[r²SCAN on PBEsol geometries] Hf1 N1 (space group Fm-3m, No. 225), randomly located nitrogen vacancy defects (V_N), 6% of N sites, equivalent to 2.9 per 100 total lattice sites: electronic density of states at the Fermi energy, N(EF) = 0.30 states/(eV atom)
[PBEsol + non-self-consistent spin-orbit coupling on rescaled r²SCAN geometries] Al1 Ru1 (space group Pm-3m, No. 221), isolated 0.84 nm thick (110) slab, 4-layer slab (remark: functionals differ widely on its moments): electronic density of states at the Fermi energy, N(EF) = 0.880 states/(eV atom)
[GGA-PBEsol] Al3 Nb1 (space group I4/mmm, No. 139), anti-site disordering, D0₂₂ structure, long-range order parameter S = 0.89, with 1 for perfect order and 0 for a random alloy: electronic density of states at the Fermi energy, N(EF) = 0.27 states/(eV atom), total energy per atom referenced to the perfect lattice = 0.090 eV/atom
[RPBE on rescaled r²SCAN geometries] Co1 Si2 (space group Fm-3m, No. 225), isolated 0.71 nm thick (100) slab, ordered array of 7.1 chlorine adatoms per nm² on the upper face of 5 atomic layers ending in silicon on both sides: Fermi-level DOS normalized per conductor atom = 0.419 states/(eV atom)
[PBEsol on rescaled r²SCAN geometries] WSi2 (space group I4/mmm), free-standing 1.14 nm thick (110) film, 5 atomic layers: electronic density of states at the Fermi energy, N(EF) = 0.451 states/(eV atom)
[r²SCAN on PBEsol geometries] Ta₃₆Si₅₄N₁₀ in amorphous form, from a melt-quench simulation (remark: a learned potential made the glass): Fermi-level density of states = 0.39 states/(eV atom)
[LDA on PBEsol geometries] Al3 Zr1 (space group I4/mmm, No. 139), randomly located aluminum vacancy defects (V_Al), D023 phase, concentration of 8% on the Al sublattice, or 5.8 per 100 total lattice sites: electronic density of states at the Fermi energy, N(EF) = 0.38 states/(eV atom)
[PBEsol + non-self-consistent spin-orbit coupling on rescaled r²SCAN geometries] As1 Nb1 (space group I4₁md, No. 109), isolated 1.77 nm thick (001) slab, 12 atomic layers thick, inequivalent surfaces, Nb-terminated top covered by an ordered nitrogen overlayer at 8.3 atoms nm⁻²: Fermi-level DOS normalized per conductor atom = 0.370 states/(eV atom)